Simulation summary

According to r2SCAN ΔSCF on r2SCAN+rVV10 geometries, an N atom (bonded to 2 C, and to Al and Ru of the surface) of intact adsorbed pyridine on clean RuAl(110) slab (adsorbed at a surface density of 1.00 × 10¹⁴ per cm²) (remark: its lab check passed, but had no case like this) has a BE(N 1s) relative to the Fermi edge with single-line experimental calibration of 398.35 eV. At the HSE06 on r2SCAN geometries level, an O atom (neighbours Ga at 1.89 Å (which has 4 O), Zn at 1.98 Å (4 O), Zn at 2.07 Å (4 O), In at 2.24 Å (5 O); 3.23 Å from the defect) at an O vacancy (charge +2; the missing O was bonded to 1 In, 1 Ga and 1 Zn; nearest metals Zn at 2.0 Å, Ga at 2.3 Å, In at 2.5 Å, Ga at 3.1 Å and Ga at 3.3 Å) in a-InGaZnO4 (remark: such values missed their lab check; a learned potential made the glass) shows a C_Q(¹⁷O) of -1.94 MHz and a quadrupolar asymmetry parameter ηQ of 0.46. According to r2SCAN-D4//ωB97X-D3(BJ), gaseous n-C5H12 (name: pentane) (remark: this method's mean absolute error is over its lab check's limit) has an ionization energy without geometry relaxation of 10.50 eV. At the PBEsol (partly with r2SCAN force constants) + T-matrix and Boltzmann transport level, the point defect S_{P} in zinc-blende aluminum monophosphide (space group No. 216) ([defect] = 1×10²⁰ cm⁻³, q = +1, ignoring scattering from mobile carriers) (remark: the same calculation in r2SCAN missed its lab check on dopants that give free carriers; the defect's scattering is probably a little low) shows a lattice thermal conductivity reduction at 300 K of 5.3 % and an extra thermal resistivity at T = 300 K of 0.67 m K/kW. According to rev-vdW-DF2//r2SCAN+rVV10, the reaction O-[C3H9Si]* + HfCl4 → O-HfCl3* + [C3H9Si]Cl at a full inhibitor layer of (dimethylamino)trimethylsilane (bound by SiMe3(NMe2) + H* → SiC3H9* + C2H7N; 2.7 per nm²), less one molecule per cell, on Mo native oxide, modeled as a-MoO3 with 4.1 OH/nm² (cell footprint 1.46 nm²) (remark: not checked against measurements; one patch of a glass that a learned potential made) has a ΔETS (vs. separated reactants) of 0.69 eV, an ETS − EIS, with the adsorbed state as initial state (IS) of 1.66 eV, a reaction energy from the separated reactants to the adsorbed products of -0.57 eV and a reaction energy from the separated reactants to the separated products of -0.01 eV. According to PBEsol ΔSCF on r2SCAN+rVV10 geometries, a C atom (bonded to 3 H and C) of intact adsorbed HNEtMe on bare Si(100), with buckled dimers (p(2×2)) (coverage 0.85 per nm²) (remark: not checked against measurements) has a core-level C 1s binding-energy shift (relative to C bonded to 3 H and C in gaseous HNEtMe) of -0.08 eV. According to r2SCAN+rVV10, Te-doped monoclinic ZrO2 (P21/c) with 6.25% of cation sites substituted (zero external stress, random alloy modelled by one Zr30Te2O64 SQS) has an average transverse effective charge Z*T of Te of 5.42 e, an average transverse effective charge Z*T of Zr of 5.33 e and an average transverse effective charge Z*T of O of -2.67 e. According to r2SCAN on r2SCAN+rVV10 geometries, a surface N atom (bonded to 2 Si, and to S of the adsorbate; 0.2 Å below the adsorbate-free surface's top heavy atom) beside reacted EtSH (split into C2H5S (on N and Si) and H (on Si)) on pristine (0001) facet of β-phase Si3N4 (adsorbed at a surface density of 0.67 × 10¹⁴ per cm²) (remark: the surface is metastable, as it has a lower form; other products may be lower) has a N Bader charge (ground state) of -1.89 e and a N Bader charge (core-hole state, incl. hole charge) of -1.52 e. At the r2SCAN with HSE06 band edges level, the point defect P_{Si} in alpha-quartz silicon(IV) oxide (remark: this method missed its lab check) shows a highest stable charge state of 1 e and a minimum stable charge state of -1 e. According to transition-state theory on rev-vdW-DF2//r2SCAN+rVV10, tetrakis(dimethylamido)hafnium adsorbed on a full inhibitor layer of (diethylamino)trimethylsilane (bound by SiMe3(NEt2) + H* → SiC3H9* + C4H11N; 2.5 per nm²), less one molecule per cell, on amorphous HfO2 surface with an OH density of 6.7 nm⁻² (cell footprint 1.19 nm²) (remark: not checked against measurements; one patch of a glass that a learned potential made; with estimated vibrations) has an Arrhenius parameter Ea of molecular desorption at 250 °C of 0.79 eV, a lg(k_des/s⁻¹), molecular desorption, T = 150 °C of 9.7, a lg(k_des/s⁻¹), molecular desorption, T = 250 °C of 11.5 and a lg(k_des/s⁻¹), molecular desorption, T = 350 °C of 12.7. According to r2SCAN meta-GGA, an O atom (bonded to 3 In and 1 Zn; 3.40 Å from the defect) at an O vacancy (charge +2; the missing O was bonded to 3 In; nearest metals In at 2.3 Å, In at 2.6 Å, In at 2.6 Å, Zn at 2.9 Å and In at 2.9 Å) in amorphous indium gallium zinc oxide with an atomic ratio of In:Ga:Zn = 5:1:3 (remark: not checked against measurements; a learned potential made the glass; without the cell's charged background, about 0.2 eV higher per unit of positive charge; with the core hole its sign may differ) has an initial-state oxygen 1s core-electron binding energy minus its mean value in the film without defects of 0.05 eV and an O 1s binding energy shift in the initial-state approximation, relative to the same atom without the defect of 0.08 eV. At the RPBE level, a melt-quenched TaN film of about 15 Å thickness between two fcc Cu(111) crystals (lowest-energy of 3 small samples, listed bottom to top, close-packed rows parallel, both leads aligned) (remark: the same calculation in r2SCAN missed its lab check; a learned potential made the glass) shows a rigid-separation work at the weakest cleavage plane of 2.03 J/m^2, a relaxed W_sep at the weakest rigid cut of 1.93 J/m^2, a rigid work of separation between the lower Cu and the TaN of 2.85 J/m^2 and a rigid W_sep at the TaN/upper Cu interface of 2.77 J/m^2. According to r2SCAN meta-GGA, the point defect As_{Al} in magnesium aluminium oxide spinel has a shortest As–O bond length, q = +2 of 1.84 Å, an off-centre displacement of the As atom at charge +2 of 0.00 Å, a shortest As–O bond length, q = -3 of 2.11 Å, an off-centre displacement of the As atom at charge -3 of 0.70 Å, a shortest As–O bond length, q = -4 of 2.13 Å and an off-centre displacement of the As atom at charge -4 of 0.85 Å. According to scalar-relativistic ωB97M-V, the Li + Bi system (two neutral atoms in free space) (lowest electronic state found, relative to the separated-atom limit) (remark: not checked against measurements) has an interaction energy at a separation of 0.125 Å of 10162.7 eV, an interaction energy at a separation of 0.15 Å of 7208.9 eV, an interaction energy at a separation of 0.2 Å of 4023.6 eV, an interaction energy at a separation of 0.25 Å of 2505.2 eV, an interaction energy at a separation of 0.3 Å of 1666.5 eV and an interaction energy at a separation of 0.35 Å of 1148.4 eV. According to ωB97M-V//PBE0-D3(BJ), gaseous VI4 has a spin multiplicity of the lowest-energy spin state of 2. According to r2SCAN+rVV10, the reaction SiH2(g) + H* → SiH3* (insertion in a surface bond) at a surface Si atom on hydrogen-terminated 4H-SiC(11-20) surface (cell cross-section 1.07 nm² parallel to the surface) has a R(Si-Si) in the transition-state geometry, new bond of 2.40 Å, a TS distance between the Si and H atoms that become bonded of 1.60 Å, a TS bond length of the Si–H bond that is cleaved of 1.82 Å and a lower bound on ν‡ (imaginary mode, absolute value) of 312 cm-1. At the ωB97M-V/C-PCM//B3LYP-D4 level, water attack facilitated by H2SO4(aq) on the SiN_x model cluster Si(NH2)3-N(SiH3)2 with rupture of the Si–N bond (associative route in 1 M pre-associated etchant with 3 extra explicit solvent waters) (remark: this method missed its lab check) shows a ΔGRC relative to isolated reactants (T = 25 °C) of -19.3 kJ/mol, a G(TS1) − G(separated reactants) for Si–O formation at 25 °C of -12.8 kJ/mol, a Gibbs free energy at 25 °C of adduct intermediate Int1 referenced to the infinitely separated reactants of -26.7 kJ/mol, a ΔG(IM2) relative to isolated reactants (adduct, T = 25 °C) of -96.0 kJ/mol, a free energy of the H-transfer transition state TS3 relative to the isolated reactants at 25 °C of -38.4 kJ/mol and a Gibbs free energy of the third intermediate (adduct) relative to the separated reactants at 25 °C of -38.8 kJ/mol. At the r2SCAN meta-GGA level, an O atom (bonded to 4 Zn; 3.66 Å from the defect) at an O vacancy (charge 0; the missing O was bonded to 1 In, 1 Ga and 1 Zn; nearest metals In at 1.9 Å, Zn at 2.0 Å, Ga at 2.0 Å, Zn at 3.2 Å and Zn at 3.3 Å) in amorphous indium gallium zinc oxide with an atomic ratio of In:Ga:Zn = 1:1:4 (remark: not checked against measurements; a learned potential made the glass; it may ionize in a larger cell; with the core hole its sign may differ) shows an initial-state oxygen 1s core-electron binding energy minus its mean value in the film without defects of -0.02 eV and an O 1s binding energy shift in the initial-state approximation, relative to the same atom without the defect of -0.09 eV. At the r2SCAN with HSE06 band edges level, the point defect Ti_{Mg} in MgO (magnesium monoxide) (space group No. 225) (remark: this method missed its lab check on levels) shows a ZPL position for hole capture by a center of charge +1 of 3.40 eV, a lattice reorganization energy λ (h⁺ capture, initial q = +1) of 1.13 eV, an average vibrational quantum for hole capture by a center of charge +1 of 76 meV, a lower limit of the Huang-Rhys parameter for hole capture at q = +1 of 14.9, a classical NMP hole-capture barrier (initial charge state +1) of 1.13 eV and a spectral width of the emission at T = 300 K (h⁺ capture, initial q = +1) of 0.73 eV. At the RPBE ΔSCF on r2SCAN+rVV10 geometries level, a Si atom (bonded to 4 H, and to 2 Ni of the surface) of intact adsorbed SiH4 on clean (010) face of orthorhombic NiSi (Pnma, shortest axis b) (adsorbed at a surface density of 0.89 × 10¹⁴ per cm²) (remark: not checked against measurements; the thin slab distorts; the surface is metastable, as it has a lower form; at best metastable, as a reacted form is lower) shows a ΔBE(Si 2p3/2) vs. Si bonded to 4 H in gas-phase SiH4, after adding the work function Φ of the adsorbate-free surface of -2.37 eV. At the r2SCAN ΔSCF level, a Ga atom (neighbours O at 1.89, 1.93, 1.94 and 2.05 Å; H at 1.63 Å; nearest metal Zn at 3.18 Å; 1.63 Å from the defect) at an O vacancy holding one H (charge -1; as H on metal; the missing O was bonded to 2 In and 2 Ga; nearest metals Ga at 1.8 Å, Ga at 2.2 Å, In at 2.3 Å, In at 2.3 Å and Ga at 3.4 Å) in amorphous indium gallium zinc oxide with an atomic ratio of In:Ga:Zn = 4:1:1 (remark: not checked against measurements; a learned potential made the glass; the structure isn't a minimum in HSE06; it may ionize in a larger cell; metals trap two of the electrons, and in HSE06 such forms are almost never as stable as charge +1; without the cell's charged background, about 0.2 eV higher per unit of positive charge) shows a XPS chemical shift ΔEb of the Ga 2p level relative to its mean in the defect-free film of -0.05 eV. At the harmonic transition-state theory on RPBE//rev-vdW-DF2 level, BBr2(ads) → BBr(ads) + Br(ads) on the Mo(110) surface (remark: no saddle, as the path falls straight to the products; a reactant or product has no intact minimum) shows a log10(k_rev/s⁻¹) at 300 °C, per site at unit coverages of 2.2. At the CCSD(T)//ωB97X-D3(BJ) level, the Cl⁻ + SiClI⁺ ion-pair channel of gas-phase SiCl2I under electron impact (remark: not checked against measurements) shows a minimum energy thermochemically required for the reaction at 0 K of 8.40 eV. At the RPBE on r2SCAN geometries level, a recoiling O atom in Al2O3 (corundum structure, bonded to 4 Al, 190-atom cell at 0 K, kicked about 3° off [-1010], 48° from pointing at a bonded neighbour, on a line that passes 0.1 Å from the O atom 2.5 Å ahead, one trajectory after a recoil of 22.6 eV) (remark: not checked against measurements) shows a total formation energy of the relaxed residual defects of 11.00 eV. According to r2SCAN meta-GGA, As on Ga's site next to C on As's site in zinc-blende GaAs (space group F-43m) (charge -1, C3v symmetry) (remark: the cell may be too small) has an average C–Ga bond length (3 bonds of the defect C, 64-site supercell, single k-point) of 2.063 Å and a net integrated spin magnetization of 0 μ_B. According to r2SCAN+rVV10, monoclinic (P21/c) HfO2 with Ni on 9.38% of the cation sites and compensating vacancies on 4.69% of the O sites (stress-free, one quasi-random Hf29Ni3O61 cell) (remark: not checked against measurements) has a shortest axis of the pseudocubic unit cell of 5.107 Å, an intermediate edge length of the pseudocubic cell of 5.133 Å and a longest pseudocubic lattice parameter of 5.276 Å. According to a collision-limit estimate on PBE0-D3(BJ), the gas-phase reaction AlHMe2 → AlHMe + Me (remark: not checked against measurements) has a maximum possible log10 k∞ at 200 °C, k∞ in s⁻¹ of -18.6, a maximum possible log10 k∞ at 300 °C, k∞ in s⁻¹ of -12.2 and a maximum possible log10 k∞ at 400 °C, k∞ in s⁻¹ of -7.7. At the r2SCAN+rVV10 level, a regular Hf-O bond near the interface of HfO2/nitrided SiO2 on Si(001) (1.1 Å into the amorphous SiO2 from interface 2, the first interface of SiO2 with HfO2, total charge 0, reaction: Hf-O + H2 → Hf-H + H-O) (remark: one path at one site in one model; the bonds that change differ from those named; an end point may not be fully relaxed; not checked against measurements) shows an initial-state energy relative to the isolated neutral site and gas-phase H2 of -0.02 eV, an energy of the transition state with respect to the neutral site plus free H2 of 2.53 eV and a final-state energy relative to the isolated neutral site and gas-phase H2 of 1.77 eV. At the r2SCAN + spin-orbit coupling + Boltzmann transport level, Hf2Si (space group I4/mcm) (remark: the same calculation in r2SCAN missed its lab check) shows a phonon-limited electrical resistivity along a at 373 K of 43.7 μΩ-cm, a ρc(373 K), phonon-limited of 18.2 μΩ-cm and a phonon-limited electrical resistivity at 373 K, averaged over directions of 29.8 μΩ-cm. According to HSE06 hybrid DFT, a Ga vacancy with added H near the interface of amorphous SiO2 on amorphous InGaZnO4 (model 2) (2.4 Å into the amorphous InGaZnO4 from interface 1) (remark: one site in one model; the defect moves or rebonds away from this site; includes a wider rearrangement of the stack; its depth differs with its charge; not checked against measurements) has a dissociation energy for release of a free H atom, defect charge q = -1 in both initial and final states of 3.72 eV. At the GGA-PBEsol level, the Fe-Al compound FeAl6 (space group No. 63) (r2SCAN-optimized geometry with lattice parameters b < a < c) shows a (ρ₀λ)_a, constant mean free path of 54.1 ×10⁻¹⁶ Ω m², a (ρ₀λ)_b, constant mean free path of 15.7 ×10⁻¹⁶ Ω m², a c-axis ρ₀λ figure of merit in the constant-mean-free-path approximation of 18.5 ×10⁻¹⁶ Ω m² and a ratio λ/⟨σ⟩ of mean free path to direction-averaged conductivity (constant λ) of 22.0 ×10⁻¹⁶ Ω m². At the optB88-vdW//rev-vdW-DF2 level, the reaction CoH(PF3)4(g) + Al(C2H5)3(g) → CoAl(s) + 4 PF3(g) + 3 C2H4(g) + 2 H2(g) (remark: this method missed its lab check, putting depositions too far uphill) shows an electronic energy of reaction of 3.56 eV, a Gibbs reaction energy at 200 °C, all gases at 1 bar each of -1.85 eV, a Gibbs reaction energy at 300 °C, all gases at 1 bar each of -2.83 eV and a Gibbs reaction energy at 400 °C, all gases at 1 bar each of -3.79 eV.